| formula | system | functional | remark | shortest Ru-Al bond distance [Å] | longest Ru–Al bond length [Å] | lower end of the Ru–Ru bond-length range [Å] | longest Ru–Ru bond [Å] | Ru–O bond length to the adsorbate [Å] |
|---|---|---|---|---|---|---|---|---|
| clean RuAl(110) surface | surface Ru atom (bonded to 6 Al and 4 Ru, and to O of the adsorbate; 0.1 Å above the adsorbate-free surface's top heavy atom) beside intact adsorbed SiMe3(OMe), coverage 1.00 per nm² | r2SCAN+rVV10 | at best metastable, as a reacted form is lower | 2.59 | 2.64 | 2.95 | 3.05 | 2.34 |